R3m InGaZnO4 with 11.1% of the In atoms replaced by Sc (1.4×10²¹ cm⁻³) (Ga and Zn on separate crystal planes, periodically arranged neutral dopants, cell fixed to the undoped r2SCAN one, spin-orbit interaction omitted) was studied in HSE06 on r²SCAN geometries (remark: not checked against measurements), where its conduction electron group velocity as a fraction of the undoped band's at the filling level for one electron per dopant atom, corrected for folding by the dopant superlattice equals 0.98, its unfolded CB spectral weight at EF assuming 1 e⁻ per dopant equals 97 %, its Sc-projected weight of the conduction band at the EF expected for one electron per dopant equals 0.8 % and its percentage contribution of the replaced atom to the undoped conduction band, at the level it would fill to if each dopant gave one electron equals 2.9 %.
Within r²SCAN with HSE06 band edges, Ge on S's site in Zn4SeS3 [P-43m] (an ordered alloy) is found to have a no-phonon line energy for hole trapping by the defect in charge state -1 of 1.83 eV, a Franck–Condon shift for hole capture at charge -1 of 0.38 eV, a mean phonon energy ħω for hole capture at q = -1 of 21 meV, a lower-bound Huang-Rhys factor for capture of a hole by the defect with charge -1 of 18.1, a ΔEb (classical, nonradiative hole capture, q = -1) of 1.35 eV and a FWHM at 300 K of the luminescence from hole capture by a centre of charge -1 of 0.34 eV.
a single Nb adatom on the Pt(100) surface was studied in DFT-PBEsol (remark: the same calculation in r2SCAN+rVV10 missed its lab check on metal adatoms; the adatom is metastable, as it's lower once it enters or rearranges the surface), where its adsorption energy referenced to the isolated gas-phase atom (negative if bound) equals -9.024 eV.
Within r²SCAN+rVV10//rev-vdW-DF2, the reaction SiH3Cl* → SiH2Cl* + H* on Si-terminated IrSi(011) (axes b < a < c) precovered with 4.4 PF3 per nm² (supercell area of 1.57 nm²) (remark: not checked against measurements) is found to have an energy of reaction with all species adsorbed separately of -1.02 eV.
Within DFT (r2SCAN), Ti at the Σ7 (321)[-111] symmetric tilt grain boundary in fcc Rh (substituting for Rh, 3.7 solute atoms per nm²) (remark: the solute's site lies off the boundary plane) is found to have a nearest-neighbor Ti-Rh distance (shortest) of 2.58 Å, a net Bader charge of the Ti solute atom of 1.56 e and a solute-induced expansion normal to the boundary (relative to the clean boundary) of 0.04 Å.
Within HSE06 on r²SCAN geometries, interstitial Na atom at an edge-type threading dislocation (a-type) in AlN (aluminum nitride) [P63mc] (Burgers vector 1/3⟨11-20⟩, line along [0001], glide plane (1-100), core structure: 4 ring, one defect per 10.0 Å of line) (remark: the same calculation in r2SCAN missed its lab check in Si; the clean core has a lower form, which was corrected for; the core shifts or is rebuilt, so it depends on the defects' spacing) is found to have a binding energy to the dislocation (positive = attractive) at a Fermi level 0.5 eV above the VBM of 3.46 eV and a binding energy to the dislocation (positive = attractive) at a Fermi level 3.72 eV above the VBM of 5.34 eV.
an added chlorine atom in amorphous Ti35Al15N50 (not ZPE-corrected, mean across cells) was studied in PBEsol on rescaled r²SCAN geometries (remark: not checked against measurements; the glass itself settled at a site, which makes this unsure; the glass itself settled at a saddle, which makes this unsure; a cell of the glass isn't fully settled; the settled glass's own saddles weren't calculated, which makes the barrier unsure; a most stable site has a host atom moved to another place, and a lower one may have been missed; one hop may have a higher saddle; an unconverged hop may be higher; leaves out a cell with no converged saddle; for H in metallic glasses such barriers are mostly above the measured ones; a learned potential made the glass), where its Ea,diff equals 3.91 eV.
Nb in place of one Al atom 4.2 Å below the Al/Ni-terminated NiAl(110) surface was studied in RPBE on rescaled rev-vdW-DF2 geometries (remark: the same calculation in rev-vdW-DF2 missed its lab check on pure metals), where its substitution energy of Nb for Al relative to bulk Nb and bulk Al equals 1.43 eV.
Within rev-vdW-DF2, an ordered monolayer of the thiol C12H10S (R-SH → RS* + ½ H2, R = biphenyl-4-yl) on clean Ir(111) (grafting density 5.24 molecules/nm², 2 per simulation cell) (remark: this kind of calculation missed its lab check; such tilts were far too large) is found to have an avg. tail tilt vs. surface normal of 11 degrees.
the reaction SiH2I2* → SiHI2* + H* on Ni/Si-terminated NiSi(111) precovered with 6.9 Cl per nm² (1.16 nm² cell) was studied in harmonic transition-state theory on r²SCAN+rVV10//rev-vdW-DF2 (remark: the same calculation in rev-vdW-DF2 missed its lab check on clean surfaces' barriers; the layer rearranges into a higher form than its reference, and a lower one may exist), where its log10 of the reverse reaction rate per site in s⁻¹ at unit coverages and 300 °C equals 7.1.
Within DD-PBE0, N on O's site in amorphous Ga-Zn oxide (Ga:Zn = 2:1) (at an O site originally bonded to Ga at 1.82 Å, Ga at 1.95 Å, Zn at 1.98 Å) (remark: a learned potential made the glass; not checked against measurements, and a related check on crystals missed; one site in one model) is found to have an Ec − ε(+1/−1) of 1.46 eV and an ε(+1/−1) − Ev of 3.04 eV.
an O dangling bond (backed by one Si) with added H near the interface of amorphous SiO2 on monolayer MoS2 (depth in a-SiO2 = 2.4 Å, relative to interface 2) was studied in r²SCAN+rVV10 (remark: one site in one model; a lower structure may be missing; the same calculation in HSE06 missed its lab check), where its reaction energy for passivation exchanging atoms with gas-phase H2, Fermi level at mid-gap of monolayer MoS2, exothermic negative equals -2.47 eV.
Within hybrid DFT (HSE06), interstitial O2 in amorphous Ga-Zn-O (Ga:Zn = 1:2) (at a site beside a void where it rests at charge 0 as a triplet O2 molecule, O–Zn bonds of 2.46 Å and 2.36 Å, Fermi level at the conduction band minimum, against O2 gas) (remark: a learned potential made the glass; not checked against measurements, and a related check on crystals missed; without dispersion; one site in one model) is found to have a formation energy in charge state 0 of 0.82 eV, a formation energy in charge state -1 of -0.40 eV and a formation energy in charge state -2 of -1.05 eV.
A neutral Bi atom on Ge's site in Cl-covered Ge(110) (1.36 nm² cell) was studied in HSE06-D3(BJ)//r²SCAN+rVV10 (remark: r2SCAN+rVV10 missed its lab check; includes the strain of a crowded layer), where its surface segregation energy from the 6th atomic layer, negative if favorable equals -0.70 eV, its ΔE_seg from layer 6 to layer 2, negative when the atom prefers layer 2 equals -0.50 eV, its ΔE_seg from layer 6 to layer 3, negative when the atom prefers layer 3 equals -0.09 eV, its segregation energy to the 4th atomic layer from the 6th (negative = energetically favored) equals -0.08 eV and its segregation energy from the sixth layer to the top layer, with the top-layer site's Cl leaving as ½ Cl2 (negative if favorable) equals -0.71 eV.
Within hybrid DFT (HSE06), a pair made of a Si-for-Hf substitution and an Al-for-Hf substitution in polar orthorhombic hafnium oxide [Pca21] (charge 0, spin 1/2, about C1 symmetry, nucleus: Hf with 7 O at 2.04 to 2.25 Å, 2.25 Å from the atom with the most spin) (remark: a lower, rearranged state exists; the electron may be partly the host's own) is found to have a Voronoi spin population of the atom of -0.008 electrons, a site-projected net spin of p character (PAW sphere) of -0.001 electrons and a d-projected spin magnetization within the atom's PAW sphere of -0.007 electrons.
Within LAK on r²SCAN geometries, a Ga atom (bonded to 4 O; 4.00 Å from the defect) at an O vacancy holding one H (charge -1; as H on metal; the missing O was bonded to 3 Ga and 1 Zn; nearest metals Ga at 1.5 Å, Ga at 1.8 Å, Zn at 2.2 Å, Ga at 2.4 Å and Zn at 3.4 Å) in amorphous oxide with a metal composition of In:Ga:Zn = 1:4:1 (remark: such values missed their lab check; a learned potential made the glass; it may ionize in a larger cell; metals trap two of the electrons, and in HSE06 such forms are almost never as stable as charge +1) is found to have a nuclear quadrupole coupling constant C_Q of ⁷¹Ga of 18.7 MHz.
Within RPBE, a 3-atom Co cluster on TiN(111), with a full layer of NH in the places of the next N (lowest form found, unreacted with the surface) (remark: the same calculation in r2SCAN+rVV10 missed its lab check; the intact adatom is only metastable; rests on an intact structure that is metastable against reacting with the surface; an idealized termination) is found to have a cluster binding energy per atom vs. separated adatoms on the surface (positive = bound) of 0.68 eV.
Within r²SCAN on HSE06 geometries, a Rh-for-Si substitution in 4H-silicon carbide (4H polytype, charge -2, spin 3/2, on the hexagonal site of Si, about C3v symmetry, nucleus: Rh with 4 C at 2.07 to 2.09 Å, part of the defect and with the most spin) (remark: transition-metal guests' couplings missed their lab check; the orbital term is left out, and may be large) is found to have a ¹⁰³Rh isotropic hyperfine coupling constant A_iso of 23.9 MHz and an anisotropic ¹⁰³Rh hyperfine constant b (A∥ = a + 2b) of 0.42 MHz.
Within DLPNO-CCSD(T)/CBS//B3LYP-D4 plus ωB97M-V/SMD solvation, the aqueous cleavage of the Si-F bond of Si(OH)3-F by acid hydrolysis with H3O⁺ (4 further explicit waters, etchant at 1 mol/L, associative path) (remark: this method missed its lab check; probably too high, as the hydronium must stay beside the bond) is found to have a free energy of the pre-reaction complex with respect to the isolated reactants at 25 °C of 22.9 kJ mol⁻¹, a Gibbs free energy of the first transition state (Si-O bond formation) relative to the separated reactants at 25 °C of 51.5 kJ mol⁻¹, a relative Gibbs energy of the intermediate adduct (25 °C, separated reactants taken as zero) of 47.7 kJ mol⁻¹, a Gibbs energy change from the separated reactants to transition state 2 (Si–F bond scission accompanied by 3 hydrogen transfers) at 25 °C of 104.8 kJ mol⁻¹ and a relative Gibbs energy of the post-reaction complex (25 °C, separated reactants as zero) of 62.0 kJ mol⁻¹.
2H-phase MoSe2 (P63/mmc) with 4.17% V-for-Mo substitution (dopant concentration 6.7×10²⁰ cm⁻³) (layered crystal in bulk form, neutral dopant superlattice, r2SCAN+rVV10 cell parameters of the undoped host, SOC excluded) was studied in LAK on r²SCAN+rVV10 geometries (remark: not checked against measurements), where its change in VBM energy due to doping, with the host atom cores as reference equals 0.084 eV, its spectral weight PKm(k) of the valence band edge state equals 96 %, its percentage contribution of vanadium to the valence band maximum (VBM) equals 5.9 %, its doping-induced conduction band edge shift (aligned at the host cores) equals 0.039 eV, its unfolded spectral weight of the conduction band minimum equals 99 % and its vanadium character of the conduction band edge equals 1.5 %.
The reaction Zr(OiPr)2* + F* + iPrOH(g) → Zr(OiPr)3* + HF(g) at the added Zr atom (originally bonded to 6 F) on β-ZrF4(100) + 1 ZrF4 unit (1.54 nm² supercell) was studied in r²SCAN+rVV10 (remark: not checked against measurements; a state may be metastable), where its reaction energy ΔE for taking up the ligand equals 0.43 eV.
Within transition-state theory on RPBE with r²SCAN+rVV10's prefactor, a single In adatom at a type-A step edge (square microfacet) of Ag(111) (remark: the same calculation in r2SCAN+rVV10 missed its lab check on barriers; only a scale, as the barrier is under 3 kT) is found to have a hop frequency per pathway along the bottom of the step at 400 °C of 1.6e+11 s⁻¹.
Within DFT-PBEsol, Si (silicon) [P63/mmc] (hexagonal-diamond structure, in shear on (10-10) along [-12-10], other stresses relaxed) is found to have a τ_true(γ = 21%) of 8.34 GPa, a τ_true(γ = 24.5%) of 8.29 GPa and a τ_true(γ = 28%) of 7.71 GPa.
An O atom (neighbours Ga at 1.79 Å (which has 4 O), Ga at 1.88 Å (4 O), Ga at 1.91 Å (5 O)) in amorphous Ga-Zn-O with Ga:Zn = 5:1 (melt-quench model no. 2, without defects, 1 eV smearing, energy calibration from the experimental ZnO peak position) was studied in r²SCAN with half a core hole (remark: not checked against measurements; a learned potential made the glass), where its O K-edge σ_abs at peak 1 of 2 equals 1.33 Mb and its oxygen K-edge photoabsorption cross section at peak 2 of 2 equals 0.90 Mb.